DFT results

With HISS+SOC, we obtain for the neutral germanium vacancy (V_Ge) in Y3PtAl3Ge2 [P-62m, hexagonal] (27 atoms per supercell) a DOS within ~0.4 eV of EF of 0.290 states/eV per atom.
Calculations on the neutral carbon self-interstitial (C_i) in V4C3 [Cmmm, orthorhombic] (28 atoms per supercell) with DFT (PBEsol) yield a DOS within ~0.4 eV of EF of 0.521 states/eV per atom.
With HSE06 hybrid DFT, we obtain for a neutral B interstitial in Sc4BiTe2Se [P2/m] (32-atom cell) a DOS within ~0.4 eV of EF of 0.432 states/eV per atom.
Calculations on ordered NiSe0.5S1.5 [P-3m1, trigonal] with HSE06+D3(BJ) yield a DOS within ~0.4 eV of EF of 0.284 states/eV per atom.
Calculations on CaZn2Al2 [I4/mmm, tetragonal] with HSE06 hybrid DFT yield a DOS within ~0.4 eV of EF of 0.300 states/eV per atom.
Calculations on palladium substituting for chromium (Pd_Cr) in trichromium silicide [Pm-3n, cubic] (substitution level 1/24) with HSE06 hybrid DFT yield a DOS within ~0.4 eV of EF of 0.504 states/eV per atom.
With HSE12s, we obtain for zinc substituting for aluminum (Zn_Al) (next to 4 Co and 4 Ni) in CoNi3Al4 [Pmmm, orthorhombic] (substitution level 1/16) a DOS within ~0.4 eV of EF of 0.302 states/eV per atom.
With r2SCAN+D3(BJ), we obtain for germanium substituting for carbon (Ge_C) in Zr4CN3 [P4/mmm, tetragonal] (substitution level 1/4) a DOS within ~0.4 eV of EF of 0.298 states/eV per atom.